Computed values

| Crystal | Space group | Case | Theory | Remark | Result | measured |
|---|---|---|---|---|---|---|
| CdZnTe₂ | P3m1, #156 | - | LDA | - | lowest optical phonon at the zone centre (negative if imaginary) 33.50 cm⁻¹ | - |
| Sb₂Se₂Te | R-3m, #166 | -1% biaxial strain in the (0001) plane | PBE+D3(BJ) | - | lattice constant a 4.068 Å; lattice constant c 28.89 Å; density 6.365 g/cm³; mean distance to the nearest neighbour 2.871 Å; shortest distance from Sb to its first shell of neighbours 2.808 Å; longest distance from Sb to its first shell of neighbours 3.125 Å | unstrained Sb2Se2Te (tetradymite type, R-3m): a = 4.105 Å |
| PbZrO2Se | P4/mmm | - | LDA | - | calculated smallest direct gap 0.857 eV | - |
| ScTaV₂Re₂ | Imm2, #44 | +2.25% shear strain between [001] and [010] | MACE-MPA-0 (machine-learned potential) | - | energy relative to the unstrained cell 1.790 meV/atom; shear stress 1.558 GPa | - |
| NaLi₃C₂O₆ | C2/m, #12 | at 12 GPa | HSE06@PBE | - | calculated smallest direct gap 6.597 eV | - |
| TaNb2C3 | Immm | +1% biaxial strain in the (001) plane | LDA | without LO-TO splitting | highest zone-center phonon 651 cm⁻¹ | - |
| VRuNb₂O₈ | Immm, #71 | - | GGA-PBEsol | doubtful | lattice constant a 5.902 Å; lattice constant b 6.637 Å; lattice constant c 6.682 Å; density 5.910 g/cm³; mean distance to the nearest neighbour 1.967 Å; shortest distance from Ru to its first shell of neighbours 1.997 Å | - |
| VGeSi | Fdd2, #43 | -0.75% uniaxial strain along [100] | SCAN | - | density of states within about 0.2 eV of the Fermi level 0.515 states/eV per atom | - |
| Sn2SbNbO6 | Pmm2 | on the lattice of Pb2SbNbO6 | r²SCAN | - | density of states within about 0.2 eV of the Fermi level 0.226 states/eV per atom | - |
| wurtzite indium monobismuthide | - | on the lattice of InSb | GGA-PBE | - | mean distance to the nearest neighbour 2.871 Å; mean distance from the Bi site to its 4 nearest neighbours 2.873 Å | - |
| In₄GaAlAs₆ | P3m1, #156 | - | GFN1-xTB (tight binding) | without LO-TO splitting | highest zone-center phonon 323 cm⁻¹ | - |
| TaSbS5 | I4mm | - | MACE-MPA-0 (machine-learned potential) | - | volume 35.5 Å³ per atom | - |
| YAlN₂ | P4/mmm, #123 | on the lattice of ScAlN2 | SCAN | - | calculated smallest direct gap 0.848 eV | - |
| Pb₂SSe | Pmm2, #25 | - | PET-OMAD-S (machine-learned potential) | without LO-TO splitting | highest zone-center phonon 90 cm⁻¹ | - |
| Fe₅Co₄Mn | P4/mmm, #123 | - | MACE-MPA-0 (machine-learned potential) | - | elastic constant C44 140.7 GPa; Poisson's ratio (Hill average) 0.271; longitudinal speed of sound in a polycrystal 6.148 km/s; transverse speed of sound in a polycrystal 3.444 km/s; elastic Debye temperature 504.0 K | - |
| AlGaB₂N₄ | Amm2, #38 | +1% uniaxial strain along [001] | HSE06@PBE | - | calculated band gap 4.39 eV | - |
| BiRuO₃ | R3m, #160 | - | SevenNet-0 (machine-learned potential) | - | volume 13.8 Å³ per atom | - |
| Na2Bi2SO3 | Imm2 | - | r²SCAN+D3(BJ) | - | formation energy -1.26 eV per atom | - |
| Li₂Ni₃NbO₈ | P6₃mc, #186 | -4.5% biaxial strain in the (0001) plane | GGA-PBE | - | strain normal to the (0001) plane 3.962 % | - |
| aluminium monoselenide | C2/m, #12 | - | optB88-vdW | without LO-TO splitting | highest zone-center phonon 455 cm⁻¹ | - |
| In₂GaAs₂Sb | P3m1, #156 | +3.6% shear strain between [1-100] and [0001] | GGA-PBEsol | - | mean distance to the nearest neighbour 2.583 Å; shortest distance from As to its first shell of neighbours 2.469 Å; longest distance from As to its first shell of neighbours 2.644 Å | - |
| PtAu | R-3m, #166 | -0.8% biaxial strain in the (0001) plane | EAM (force field) | - | energy relative to the unstrained cell 1.767 meV/atom; mean in-plane stress, positive in tension -2.067 GPa | - |
| Cu₄SiCO₆ | C2, #5 | at 2 GPa | HSE03 | - | calculated band gap 2.74 eV | - |
| h-tungstia | P6/mmm, #191 | +0.5% uniaxial strain along [11-20] | GGA-PBE | doubtful | hole mass (harmonic mean over directions) 1.922 m_e | - |